First-principles data

At the RPBE ΔSCF on r2SCAN+rVV10 geometries level, a surface Mo atom (bonded to 2 O and 10 Mo, and to C of the adsorbate; 1.0 Å below the adsorbate-free surface's top heavy atom) beside intact adsorbed tricarbonyl(1,3-cyclohexadiene)ruthenium on Mo(110) slab with a p(2×1) array of O adatoms in threefold-coordinated hollows (½ monolayer) (adsorption density 0.89 nm⁻²) (remark: its lab check passed, but had no case like this; at best metastable, as a reacted form is lower) shows a Mo 3d5/2 core-level binding energy (CLBE, Fermi-level reference, aligned to one measured peak) of 228.19 eV and a Mo 3d5/2 BE shift from the substrate signal of 0.29 eV.